Computed values

r2SCAN+rVV10 gives a single W adatom on monolayer WSe2 a shortest adatom–Se bond length at the saddle point of the hop with the lowest activation energy of 2.72 angstrom, a height h at the TS of the most favorable hop, above the top atom of the clean surface of 2.16 angstrom, a Bader charge at the transition state of the lowest-barrier hop of 0.29 e and an absolute Hirshfeld spin moment of the adatom at the saddle point of the easiest hop of 4.98 μ_B.